DFT results

amorphous InGaZnO4 of low density (5.53 g/cm³), O atom (bonded to 2 In and 1 Ga at 1.85 to 2.19 Å), defect-free, quenched sample 6 by HSE06 on r²SCAN geometries (remark: such values missed their lab check; a learned potential made the glass) -> electric quadrupole coupling constant C_Q of the O-17 nucleus 4.41 MHz
the gas-phase reaction ScCp2Et → ScCp2 + Et by a collision-limit estimate on CCSD(T)//PBE0-D3(BJ) (remark: not checked against measurements) -> upper limit of log10 k∞ (k∞ in s⁻¹) at 200 °C -8.3, upper limit of log10 k∞ (k∞ in s⁻¹) at 300 °C -3.3, upper limit of log10 k∞ (k∞ in s⁻¹) at 400 °C 0.1